Calculated properties

MnAl2O4 (manganese aluminum oxide) (space group Pnma) was studied in r2SCAN+U, where its magnetization M equals 0.00 μ_B/atom.

TiGe2O6 (space group P4_2/mnm) was studied in HSE06 hybrid DFT, where its magnetization M equals 0.00 μ_B/atom.

Within r2SCAN+U, beta-VO(PO4) is found to have a magnetization M of 0.00 μ_B/atom.

Within r2SCANh, Cu3V4WO16 (space group P-1) (remark: the magnetic order is undecided) is found to have a magnetization M of 0.04 μ_B/atom.

Within r2SCAN+rVV10, Ag2NOF7 (space group P2_1) is found to have a magnetization M of 0.00 μ_B/atom.

Within DFT (PBEsol), HfTaN (hafnium tantalum nitride) (space group P4/nmm) is found to have a magnetization M of 0.00 μ_B/atom.

Within r2SCAN meta-GGA, LuBiO2 (space group R-3m) is found to have a magnetization M of 0.00 μ_B/atom.

Within HSE06 hybrid DFT, Al2O3 (aluminum oxide) (space group R3m) is found to have a magnetization M of 0.00 μ_B/atom.